Simulation summary

With GGA-PBE, we obtain for a (111) film of Cu (about 10 Å thick, with Ir for the outermost Cu) an electronic density of states near the Fermi level (within about 0.2 eV) of 0.791 states/eV per atom. With optB88-vdW, we obtain for Hf2PtCu in P4/mmm an electronic density of states near the Fermi level (within about 0.2 eV) of 0.753 states/eV per atom.